formula; symmetry; case; theory; remark; heat of formation [eV/atom]; lab value
Al₅PbRu₆; Cmmm, no. 65; -; DFT-r2SCAN; -; -0.47; -
NbTaW₆; Cmmm, no. 65; -; PET-OMat-S (machine-learned potential); -; -0.06; -
RbScTe₂; R3̄m, no. 166; -; MS1; -; -1.35; -
Pd₅Ti₂Zr; Imm2, no. 44; -; PET-OMAD-S (machine-learned potential); -; -0.66; -
CoAu3Cu; C2/c; -; DFT-r2SCAN; "not the ground state; doubtful"; 0.05; -
Al₂CuRh₃; P3m1, no. 156; -; r2SCAN+rVV10; doubtful: it includes the strain energy of another functional's geometry; -0.42; -
Y2SbO2; I4/mmm; -; DFT-r2SCAN; -; -3.02; -
BiGa₄P₃; I4̄2m, no. 121; -; DFT-PBEsol; -; -0.23; -
Cd₂Se₂TeZn; I4̄m2, no. 119; -; DFT (LDA); -; -0.49; -
Ag₅Pt₃; Cmmm, no. 65; -; DFT (LDA); doubtful: it includes the strain energy of another functional's geometry; 0.07; -
In₃S₄; C2/m, no. 12; -; DFT (LDA); -; -0.65; -
CaGeLaSn; Amm2, no. 38; -; PET-MAD-S 1.6 (machine-learned potential); -; -0.82; -
IrCu; Pm-3m; -; DFT-r2SCAN; -; 0.28; -
rock-salt GeSe; Fm-3m; -; DFT (LDA); -; -0.27; GeSe (Pnma): formation enthalpy -50.3 kJ/mol (298.15 K)
KAlSeS; P-1; P-1 order with 43% unlike pairs; DFT-r2SCAN; -; -1.41; -
PbSi₅Sn₂; Cmm2, no. 35; -; SevenNet-0 (machine-learned potential); doubtful: it relaxed to a cell whose proportions differ from the given one's by over 8%; 0.22; -